## Hf2TeSe3 (Cm, No. 8)
MS1 results
remark: doubtful: it includes the strain energy of another functional's geometry
ΔE_mix vs. P-3m1 HfSe2 and P-3m1 HfTe2: 4.408 meV atom⁻¹

## HfTeSe (C2/m, No. 12)
PET-OMat-S (machine-learned potential) results
remark: doubtful: it includes the strain energy of another functional's geometry
ΔE_mix vs. P-3m1 HfSe2 and P-3m1 HfTe2: 1.176 meV atom⁻¹

## Hf2Te3Se (Cm, No. 8)
MS2 results
remark: doubtful: it includes the strain energy of another functional's geometry
ΔE_mix vs. P-3m1 HfSe2 and P-3m1 HfTe2: 4.648 meV atom⁻¹